First-principles data

Within MACE-MPA-0 (machine-learned potential), cubic YGa3 (Pm-3m) is found to have a formation energy of -0.55 eV atom⁻¹.
monoclinic C5H3Cl2HgI2N (C2/c) was studied in rVV10, where its formation energy equals -0.21 eV atom⁻¹.
Within HSE06, Cu3InS6 (Cmmm) (remark: doubtful: it includes the strain energy of another functional's geometry) is found to have a formation energy of 0.04 eV atom⁻¹.
Within LDA, C9H7Bi3 (P-1) (remark: doubtful: it includes the strain energy of another functional's geometry) is found to have a formation energy of 0.45 eV atom⁻¹.
orthorhombic La4PtSeS2 (Imma) (Imma configuration, 62% heteroatomic pairs) was studied in r2SCAN+SOC (remark: doubtful: it includes the strain energy of another functional's geometry), where its formation energy equals -2.06 eV atom⁻¹.
Within PBEsol, cubic NbCo3Te4 (P-43m) (remark: doubtful) is found to have a formation energy of 0.02 eV atom⁻¹.
Within r2SCAN, tetragonal ordered Mg0.4Hg0.4Zn0.2Te (I-4m2) is found to have a formation energy of -0.59 eV atom⁻¹.
rhombohedral Sc4NiPt2Pd (R-3m) was studied in r2SCAN, where its formation energy equals -1.04 eV atom⁻¹.
tetragonal TaW8 (I4/mmm) was studied in vdW-DF-C09 (remark: doubtful: it includes the strain energy of another functional's geometry), where its formation energy equals -0.05 eV atom⁻¹.
Within AM05, cubic CdIn7 (Fm-3m) (remark: doubtful: it includes the strain energy of another functional's geometry) is found to have a formation energy of 0.01 eV atom⁻¹.
Within MS-B86bl, monoclinic PtCu6Al7 (P2/m) is found to have a formation energy of -0.35 eV atom⁻¹.
tetragonal MnNi6Al (P4/mmm) was studied in PBEsol, where its formation energy equals -0.27 eV atom⁻¹.